| compound | case | theory | nearest-neighbour Sn–W distance, charge state -2 [Å] | Δr(Sn) from the lattice site, q = -2 [Å] |
|---|---|---|---|---|
| 2H-Se$_2$W | $\mathrm{Sn_{Se}}$ | DD-RSH-CAM | 2.79 | 0.37 |